## ThNi₂Sn₂ (P4/nmm)
DFT (r2SCAN) results
electrons per atom (filled shells, Th 6d): 2.9
band centre from the Fermi level (filled shells, Th 6d): -2.58 eV
electrons per atom (filled shells, Th 5f): 0.5
band centre from the Fermi level (filled shells, Th 5f): -1.62 eV
electrons per atom (filled shells, Ni 3d): 8.9
band centre from the Fermi level (filled shells, Ni 3d): -1.94 eV

## TlY₂CuSe₄ (Cmcm)
r2SCAN+rVV10 results
electrons per atom (filled shells, Se 4p): 4.7
band centre from the valence band top (filled shells, Se 4p): -2.95 eV

## Rb₂BaSnSe₄ (I-42m)
r2SCAN+rVV10 results
electrons per atom (filled shells, Sn 5p): 2.1
electrons per atom (filled shells, Se 4p): 5.0
band centre from the valence band top (filled shells, Se 4p): -1.09 eV

## SrTi(PO₄)₂ (C2/m)
DFT (r2SCAN) results
electrons per atom (filled shells, Ti 3d): 1.9
band centre from the valence band top (filled shells, Ti 3d): -3.94 eV
electrons per atom (filled shells, P 3p): 1.0
band centre from the valence band top (filled shells, P 3p): -4.96 eV
electrons per atom (filled shells, O 2p): 5.0
band centre from the valence band top (filled shells, O 2p): -2.73 eV

## Ti₂NbMo₂ (R-3m)
DFT (r2SCAN) results
electrons per atom (filled shells, Ti 3d): 2.8
band centre from the Fermi level (filled shells, Ti 3d): -1.47 eV
electrons per atom (filled shells, Nb 4d): 4.3
band centre from the Fermi level (filled shells, Nb 4d): -1.95 eV
electrons per atom (filled shells, Mo 4d): 5.4
band centre from the Fermi level (filled shells, Mo 4d): -1.90 eV

## NiVTe4 (C2/m)
r2SCAN+rVV10 results
electrons per atom (filled shells, Te 5p): 4.3
band centre from the Fermi level (filled shells, Te 5p): -2.97 eV

## La₂Ir₄AuSb₃ (P-4m2)
DFT (r2SCAN) results
electrons per atom (filled shells, La 5d): 2.2
band centre from the Fermi level (filled shells, La 5d): -2.80 eV
electrons per atom (filled shells, La 4f): 0.2
band centre from the Fermi level (filled shells, La 4f): -1.90 eV
electrons per atom (filled shells, Ir 5d): 8.2
band centre from the Fermi level (filled shells, Ir 5d): -2.90 eV

## fresnoite-type K₂V₃O₈
r2SCAN+U results
electrons per atom (filled shells, K 3p): 6.0
band centre from the valence band top (filled shells, K 3p): -12.95 eV
electrons per atom (filled shells, V 3d): 3.0
band centre from the valence band top (filled shells, V 3d): -4.62 eV
electrons per atom (filled shells, O 2p): 4.8
band centre from the valence band top (filled shells, O 2p): -3.91 eV